{"formula": "transition state of the gas-phase protolysis Ir(acac)(CO)2 + HN(CH3)2 → Ir(N(CH3)2)(CO)2 + Hacac", "case": "singlet path; Hacac: acetylacetone (enol), acac: acetylacetonate", "xc": "ωB97X-D3(BJ)", "magnitude of ν_imag [cm-1]": 97, "r(Ir–H) for the extra bond linking the two reactants [angstrom]": 2.18, "Ir-H Mayer bond order (extra bond between the reactants)": 0.20, "net Hirshfeld charge on the first reactant moiety [e]": 0.11}
{"formula": "aqueous half-reaction [Ni(OH)3(H2O)3] + H⁺ + e⁻ ⇌ [Ni(OH)2(H2O)4]", "xc": "r2SCAN-D4/SMD//B3LYP-D4 with 12 explicit outer waters", "remark": "the method's mean absolute error on like measurements is 0.30 V", "standard reduction potential E° versus the standard hydrogen electrode [V]": 1.34}
{"formula": "SiF on CsCl-type RuSi(110) with mixed Ru/Si termination", "case": "cell cross-section 0.97 nm^2", "xc": "r2SCAN+rVV10//rev-vdW-DF2", "remark": "not checked against measurements", "adlayer energy of formation normalized per adsorbate, 1.0 adsorbates per nm², reference gases HF, SiH₄ and H₂ [eV]": -1.87, "adlayer energy of formation normalized per adsorbate, 4.1 adsorbates per nm², reference gases HF, SiH₄ and H₂ [eV]": -1.85, "adlayer energy of formation normalized per adsorbate, 8.2 adsorbates per nm², reference gases HF, SiH₄ and H₂ [eV]": -1.77}
{"formula": "bilayer WSe₂ (0° twist, sliding from AbA BcB to AbA CaC)", "case": "layers pressed together at 2 GPa, registry given from bottom to top, anions as capital letters", "xc": "r2SCAN+rVV10", "remark": "not checked against measurements", "fixed lattice constant (a = a_monolayer) [angstrom]": 3.303, "Δ(V_vac,top − V_vac,bottom) [mV]": 146.9, "reversible 2D polarisation P⊥ (half the absolute change in perpendicular dipole moment per unit area) [pC/m]": 0.650, "interlayer slip barrier [meV per unit cell]": 26.31, "sliding energy barrier per unit area [meV/Å²]": 2.784, "peak shear stress between the layers [MPa]": 732}
{"formula": "B-Ta₂O₅", "case": "interstitial lithium atom (Liᵢ)", "xc": "hybrid DFT (HSE06)", "remark": "a lower state may be missing; a less sure level; not converged with the cell's size; may be too deep; the host's gap is unsure; this method missed its lab check", "(+1/0) thermodynamic transition level above the valence band edge [eV]": 4.66, "(+1/0) thermodynamic transition level below the conduction band edge [eV]": 0.10}
{"formula": "corundum (Al₂O₃)", "case": "carbon-for-oxygen substitution (C_O), charge +1, spin 1/2, about C1 symmetry, nucleus: Al with 5 O at 1.81 to 2.06 Å, 2.41 Å from the atom with the most spin", "xc": "DD-PBE0 on HSE06 geometries", "remark": "this charge is never the stable one", "²⁷Al quadrupolar coupling constant [MHz]": 5.95, "Voronoi spin population of the atom [electrons]": 0.040}
{"formula": "bare Si(100), with buckled dimers (p(2×2)) versus amorphous SiO2 with 4.1 OH per nm²", "case": "initial uptake of SiHCl3 with no inhibitor, precursor at 10 Pa", "xc": "transition-state theory on HSE06-D3(BJ)//r2SCAN+rVV10 (no better than guessing on published processes)", "remark": "r2SCAN+rVV10 missed its lab check on sticking probabilities; first steps on ideal surfaces, not a film's selectivity; one patch of a glass that a learned potential made; the slab has a lower form; this approach missed its lab check on selectivity", "base-10 logarithm of the relative uptake rate on bare silicon versus SiO₂ at 400 °C": 5.7, "base-10 logarithm of the relative uptake rate on bare silicon versus SiO₂ at 500 °C": 5.2, "base-10 logarithm of the relative uptake rate on bare silicon versus SiO₂ at 600 °C": 4.6}
{"formula": "reduced-density amorphous InGaZnO₄ (ρ = 5.53 g cm⁻³)", "case": "O atom (bonded to 1 In, 1 Ga and 2 Zn; 3.44 Å from the defect) at an O vacancy holding two H (charge +2; as one H on metal and a hydroxyl; the missing O was bonded to 4 In; nearest metals In at 2.3 Å, In at 2.3 Å, In at 2.3 Å, In at 2.6 Å and Ga at 3.6 Å)", "xc": "HSE06 on r2SCAN geometries", "remark": "such values missed their lab check; a learned potential made the glass", "C_Q (e²qQ/h) of ¹⁷O [MHz]": 2.98}